First-principles data

formula  symmetry  system  functional  remark  result
L12 Rh₃V  -  +0.8% (111) biaxial strain  PBEsol  -  density of states within about 0.2 eV of the Fermi level 0.600 states/eV per atom; mean Fermi velocity 4.825 10⁵ m/s; energy relative to the unstrained cell 3.266 meV/atom; mean in-plane stress, positive in tension 4.964 GPa
Ge₄NiPd₂Pt  Pm  -  PBEsol  -  density of states within about 0.2 eV of the Fermi level 0.286 states/eV per atom
C₂FeSc  Amm2  +0.8% (001) biaxial strain  LDA  -  density of states within about 0.2 eV of the Fermi level 0.614 states/eV per atom; mean Fermi velocity 2.272 10⁵ m/s; spin polarisation near the Fermi level -20.81 %; largest spin moment on one atom 0.603 μB; magnetocrystalline anisotropy (positive for an easy axis) -0.003 meV/atom; magnetocrystalline anisotropy per volume (positive for an easy axis) -0.045 MJ/m³
PdSi₂Ti  P4/mmm  +2% (001) biaxial strain  r2SCAN+rVV10  -  density of states within about 0.2 eV of the Fermi level 0.456 states/eV per atom
AlHgZr₂  Amm2  -  r2SCAN  -  density of states within about 0.2 eV of the Fermi level 0.806 states/eV per atom; mean Fermi velocity 3.720 10⁵ m/s; energy relative to the P4/mmm structure 46.93 meV/atom
GaPd₆W  P4/mmm  +1% (100) biaxial strain  TM  -  density of states within about 0.2 eV of the Fermi level 0.705 states/eV per atom
Co₂LaZn₂  I4/mmm  -  LDA  -  density of states within about 0.2 eV of the Fermi level 0.721 states/eV per atom
Ti2BiSb3  Fmm2  +1% biaxial strain in the (001) plane, other dimensions held  GAM  -  density of states within about 0.2 eV of the Fermi level 0.475 states/eV per atom; energy relative to the unstrained cell 1.393 meV/atom; mean in-plane stress, positive in tension 1.757 GPa
Al₃Mn₄Ta  P4/mmm  -  rSCAN  -  density of states within about 0.2 eV of the Fermi level 0.699 states/eV per atom; spin polarisation near the Fermi level -19.66 %; largest spin moment on one atom 3.231 μB
TiMo3  Fm-3m  at 5 GPa  vdW-DF2  -  density of states within about 0.2 eV of the Fermi level 0.848 states/eV per atom; mean Fermi velocity 5.459 10⁵ m/s
Co₃Fe  P6₃/mmc  -  AM05  -  density of states within about 0.2 eV of the Fermi level 1.078 states/eV per atom; spin polarisation near the Fermi level -62.55 %; largest spin moment on one atom 2.456 μB
Cu₃W  Fm-3m  -2.4% (001) biaxial strain  r2SCAN  doubtful: the average over energy may be far from the value at the Fermi level itself, and can even change the other way  density of states within about 0.2 eV of the Fermi level 0.543 states/eV per atom
AuNiPd₄Sn₄  Pm  -  LDA  doubtful  density of states within about 0.2 eV of the Fermi level 0.453 states/eV per atom
CoCuNi₆  P4/mmm  -  r2SCAN  -  density of states within about 0.2 eV of the Fermi level 0.747 states/eV per atom; spin polarisation near the Fermi level -64.82 %; largest spin moment on one atom 2.030 μB
NbS  P-6m2  -0.75% uniaxial strain along [1-100]  SCAN+rVV10  -  density of states within about 0.2 eV of the Fermi level 0.587 states/eV per atom; mean Fermi velocity 6.010 10⁵ m/s; energy relative to the unstrained cell 0.723 meV/atom; uniaxial stress, positive in tension -1.842 GPa
Co₄RuZr  F-43m  +2% (001) biaxial strain  PBEsol  -  density of states within about 0.2 eV of the Fermi level 1.135 states/eV per atom; spin polarisation near the Fermi level -58.93 %; largest spin moment on one atom 1.464 μB; mean in-plane stress, positive in tension 6.216 GPa